Simulation summary

formula; space group; system; theory; remark; result
gas-phase InCl3···Ga(CH3)3 adduct formed prior to ligand exchange to In(CH3)Cl2 and Ga(CH3)2Cl; -; singlet; ωB97X-D3(BJ); -; "Ga-Cl bond distance (bond that forms during the reaction) 5.37 Å; MBO of the Ga–Cl bond that forms in the reaction 0.00"
bulk GaF3; R-3c; etch reaction GaF3(s) + 2 THF(g) → GaF3(THF)2(g); RPBE//r²SCAN+rVV10; only r2SCAN+rVV10 has a lab check's verdict; overall reaction energy, normalized per atom removed 0.03 eV
amorphous Ga2O3; -; "O atom (of a hydroxyl; neighbours Ga at 1.85 Å (which has 4 O), Ga at 1.93 Å (5 O); H at 1.021 Å; 1.02 Å from the defect) at interstitial H (charge +1; as a hydroxyl; nearest metals Ga at 2.3 Å, Ga at 2.3 Å, Ga at 2.5 Å, Ga at 2.5 Å and Ga at 3.1 Å)"; r²SCAN; "such values missed their lab check; a learned potential made the glass"; "¹⁷O quadrupolar coupling constant C_Q 5.87 MHz; quadrupolar asymmetry parameter η_Q 0.47"
parallel GaS homobilayer undergoing a sliding-induced stacking transition from AbbA BccB to AbbA CaaC; -; at +4% biaxial strain, sites lettered from the bottom, anions in capitals; LDA; not checked against measurements; "2D stiffness coefficient C11 of a single layer 70.5 N/m; 2D stiffness coefficient C12 of a single layer 11.5 N/m"
CH3OH* → CH2OH* + H* on Ru(0001) precovered with 2.9 PF3/nm²; -; 1.02 nm² cell; harmonic transition-state theory on r²SCAN+rVV10//rev-vdW-DF2; the same calculation in rev-vdW-DF2 missed its lab check on clean surfaces' barriers; "log10 of the rate constant of the forward reaction in s⁻¹ at 200 °C 6.4; log10 of the rate constant of the forward reaction in s⁻¹ at 300 °C 7.4; log10 of the rate constant of the forward reaction in s⁻¹ at 400 °C 8.2; common logarithm of the rate constant of the back reaction in s⁻¹ per site, at 300 °C and unit coverages 5.5"
reaction Cu(hfac)(cod)(g) + 4 O2(g) + 5/3 NH3(g) → Cu(s) + cod(g) + 5 CO2(g) + 5/6 N2(g) + 6 HF(g); -; cod: 1,5-cyclooctadiene, hfac: hexafluoroacetylacetonate; optB88-vdW//rev-vdW-DF2; this method missed its lab check, putting depositions too far uphill; "electronic reaction energy ΔE_r -17.87 eV; reaction free energy at 200 °C with each gas at 1 bar -22.35 eV; reaction free energy at 300 °C with each gas at 1 bar -23.23 eV; reaction free energy at 400 °C with each gas at 1 bar -24.12 eV"
Sb-substituted R3m InGaZnO4 (In-site fraction 4%, dopant density 4.9×10²⁰ cm⁻³); -; crystal with Ga and Zn in separate layers, periodic array of neutral dopants, at the undoped r2SCAN lattice, site symmetry 3m; r²SCAN; not checked against measurements; "mean bond distance between the antimony atom and its first neighbours 2.249 Å; shortest distance from Sb to an atom in its first coordination shell 2.207 Å; longest bond length around Sb 2.291 Å; displacement of the Sb atom from its ideal lattice site 0.12 Å; ⟨d_NN⟩ of the replaced atom in the pure host 2.188 Å"
Si(100)-(2×1) slab fully I-capped at the dimers, one I per dimer atom; -; etch step (*Si)2(*SiI)SiI + I(g) → Si-I-Si, with the radical bridging the two atoms whose bond has parted (I• breaking the Si-Si back bond), 1.18 nm² cell; RPBE//r²SCAN+rVV10; "not checked against measurements; includes the strain of a crowded layer; without the halogen atom's spin-orbit coupling"; E_ads of the reactant prior to reaction (more negative = stronger binding) -0.26 eV